Simulation summary

* ordered In0.25Ga0.75AlO3 in R3, No. 146: DFT (PBEsol) average volume per atom 9.4 Å³/atom
* ordered Ba0.5Ca0.5F2 in R-3m, No. 166, Na(Ba) center, site fraction 1/4: PBE+D3(BJ) calculated width of the largest electronic gap close to EF 6.485 eV, calculated gap between the highest occupied and lowest unoccupied levels 0.000 eV
* NbTaBa3O8 in R3m, No. 160: DFT (PBE) (remark: doubtful) directionally averaged hole effective mass (harmonic mean) 2.622 mₑ
* ordered Mo0.75W0.25Si2(010) surface in Immm, No. 71, slab thickness = 3.9 Å: DFT (PBE) (remark: doubtful: it includes the strain energy of another functional's geometry) surface formation energy 2.38 J/m2